Q: What does r²SCAN give for RhAg₈ [I4/mmm, #139]?
A: The N(E) within ~0.4 eV of EF is 0.432 states/eV per atom.

Q: What does DFT-LDA give for vanadium at the tantalum position in 1T-tantalum(IV) sulfide (1-in-9 replacement)?
A: The N(E) within ~0.4 eV of EF is 0.462 states/eV per atom, the spin polarization near the Fermi level is 0.04 %, the total spin magnetic moment of the cell is 1.429 μ_B and the largest on-site spin moment is 1.133 μ_B.

Q: What does HSE give for a neutral Ti vacancy (site 5 of 5) in ZrTi7C4 [Pm] (36-atom cell)?
A: The N(E) within ~0.4 eV of EF is 0.422 states/eV per atom.

Task: estimate the HSE result for neutral lithium at an interstitial site (Liᵢ) in Nb₂W₂STe₇ [P3m1, #156] (36 atoms per supercell).
Answer: N(E) within ~0.4 eV of EF 0.344 states/eV per atom

Q: What does GGA-PBEsol give for Ti substituting for V in MnV2O4 [I41/amd] (1 in 8) (remark: not the ground state)?
A: The N(E) within ~0.4 eV of EF is 0.744 states/eV per atom, the spin polarization near the Fermi level is 53.96 %, the total spin magnetic moment of the cell is 32.58 μ_B and the largest on-site spin moment is 3.932 μ_B.

Task: estimate the HSE result for Y₄Hf₄Zn₇Cd [I4/mmm, #139] (pair in the close arrangement).
Answer: N(E) within ~0.4 eV of EF 0.475 states/eV per atom

Q: What does r²SCAN give for La₄Y₆PdPt₃ [P1, #1]?
A: The N(E) within ~0.4 eV of EF is 1.114 states/eV per atom and the energy of mixing ΔE_mix (reference states: La₂Y₃Pt₂ and La₂Y₃Pd₂, both in space group C2/m) is -0.475 meV/atom.

Q: What does GAM give for PdAu₃Ag₅Sn₃ [P3m1, #156]?
A: The N(E) within ~0.4 eV of EF is 0.335 states/eV per atom.